Simulation summary

## H4NF phase I, under biaxial strain of +0.5% in the (0001) plane
DFT-PBEsol results
remark: doubtful
hole mass (harmonic mean over directions): 5.501 m_e

## Re2Se3Te (P3m1, trigonal)
optB88-vdW results
formation energy: 0.06 eV per atom